- GeNi6Ta (P4/mmm, no. 123): PBEsol volume 11.4 Å³ per atom
- CuMnO2 (P-1, no. 2), uniaxial [100] strain of +2%, laterally clamped: PBEsol+DMFT largest lasting moment of a d shell in the paramagnet 3.926 μB, largest instantaneous moment of a d shell 3.999 μB
- O3ScV (P6_3/mmc, no. 194): MACE-MPA-0 (machine-learned potential) (remark: without LO-TO splitting) highest zone-center phonon 595 cm⁻¹
- Sb2InSn (P4/mmm): PBEsol volume 27.8 Å³ per atom
- Ag3Ir3Ru2 (Pmm2, no. 25): r2SCAN (remark: doubtful: it includes the strain energy of another functional's geometry) formation energy 0.44 eV per atom
- CdSSeZn (P6_3mc, no. 186): HSE06 formation energy -0.81 eV per atom
- Al3Ga2P8Sc3 (Cmm2, no. 35): r2SCAN calculated band gap 1.15 eV
- Co5Si (Cmmm, no. 65): PBEsol formation energy -0.21 eV per atom
- AgMo4 (I4/m, no. 87): PBEsol elastic constant C33 348.3 GPa, elastic constant C44 84.11 GPa, Poisson's ratio (Hill average) 0.365, longitudinal speed of sound in a polycrystal 5.602 km/s, transverse speed of sound in a polycrystal 2.582 km/s, elastic Debye temperature 346.3 K
- CH5NO2 (Pc, no. 7), under an applied pressure of 1 GPa: DD-RSH-CAM calculated smallest direct gap 9.954 eV
- C16H16N2S4 (P-1, no. 2), under an applied pressure of 2 GPa: HSE06+D3 longest distance from S to its first shell of neighbours 1.781 Å, change in volume -12.18 %
- CaCo4Mg (F-43m, no. 216), uniaxial strain ε = +1.5% along [001]: PBEsol density 5.965 g/cm³, mean distance to the nearest neighbour 2.565 Å, shortest distance from Mg to its first shell of neighbours 2.858 Å, longest distance from Mg to its first shell of neighbours 3.005 Å, mean transverse strain -0.532 %
- Sb3AsSeS2 (Cm), on the lattice of Tl3AsSeS2: LDA density of states within about 0.2 eV of the Fermi level 0.297 states/eV per atom
- tetragonal SrSnO3 (I4/mcm): N12 (remark: doubtful) hole mass (harmonic mean over directions) 1.993 m_e
- La2O12Pb2W2Zn (R-3, no. 148): r2SCAN calculated band gap 3.17 eV
- Ta2Mo5 (I4/mmm): r2SCAN+SOC density of states within about 0.2 eV of the Fermi level 0.476 states/eV per atom